Computed values

CeSi2 (I41/amd) was studied in PBEsol, where its density of states within about 0.4 eV of the Fermi level equals 2.002 states/eV per atom. A neutral niobium vacancy in tetragonal YNbAsO (P4/nmm) (32-atom simulation cell) was studied in r2SCAN, where its density of states within about 0.4 eV of the Fermi level equals 0.301 states/eV per atom. LaPdGeP (P4/nmm) was studied in BLYP, where its density of states within about 0.4 eV of the Fermi level equals 0.496 states/eV per atom. Within vdW-DF-cx, K2VFCl4 (P4/mmm) is found to have a density of states within about 0.4 eV of the Fermi level of 0.420 states/eV per atom, a spin polarisation near the Fermi level of 100 % and a largest spin moment on one atom of 1.897 μB.